Calculated properties

crystal  symmetry  functional  result
AgMn3(CO3)4  R32  r²SCAN+U  μ_0M_s 0.76 T; spin polarisation P(EF) 100 %
monoclinic MnV3O8  Cm  r²SCAN+U  μ_0M_s 0.50 T; spin polarisation P(EF) 100 %
cubic Cs3Sr4F12  Im-3  r2SCAN  μ_0M_s 0.027 T; spin polarisation P(EF) -99 %
monoclinic K2PbPuCl8  P2/m  r²SCAN+U  μ_0M_s 0.11 T
tetragonal V3Mn4Co  P4/mmm  r2SCAN  μ_0M_s 0.61 T; spin polarisation P(EF) -5 %
monoclinic K2InPuCl6  P21/c  r²SCAN+U  μ_0M_s 0.18 T
rhombohedral MgHf3Co4  R-3m  r2SCAN  μ_0M_s 0.21 T; spin polarisation P(EF) 64 %
orthorhombic Sr7CaCo2Fe6O24  Amm2  r²SCAN+U  μ_0M_s 0.77 T; spin polarisation P(EF) 94 %
cubic AlPuF6  Fm-3m  r²SCAN+U  μ_0M_s 0.42 T
LiCo8O16  P1  r²SCAN+U  μ_0M_s 0.045 T
Eu2PtH4  I4/mmm  r2SCAN  μ_0M_s 1.73 T; spin polarisation P(EF) 82 %
MnTaS4  P2/m  r²SCAN+rVV10  μ_0M_s 0.38 T; spin polarisation P(EF) 46 %
tetragonal Ni14ZnSn  P4/mmm  r2SCAN  μ_0M_s 0.55 T; spin polarisation P(EF) -70 %
tetragonal Th4PaO10  I4/m  r2SCAN  μ_0M_s 0.054 T
rhombohedral RbNa2PuF6  R3  r2SCAN  μ_0M_s 0.35 T
monoclinic Ag2VF6  P21/c  r²SCAN+U  μ_0M_s 0.095 T